We ran PBE0-D3(BJ)/SMD//B3LYP-D4 on the aqueous cleavage of the Ge-O bond of GeH(GeH3)2-OH (a cluster model of germanium) by HCl (3 further explicit waters, etchant at 1 mol/L, its parts already together, associative path) (remark: this method missed its lab check) and found that its Gibbs free energy barrier at 25 °C (largest rise from the reactants or any preceding minimum) is 22.1 kJ/mol and its log10 of the pseudo-first-order Eyring rate constant per bond in s⁻¹ at 25 °C and 1 mol/L preassociated etchant is 8.9.
We ran rev-vdW-DF2 on the Ru(CO)3_ads → Ru(CO)2_ads + CO_ads step on the Ru/Si-terminated surface of CsCl-type RuSi(110) (remark: this method missed its lab check) and found that its transition-state energy relative to the adsorbed reactant is 0.63 eV.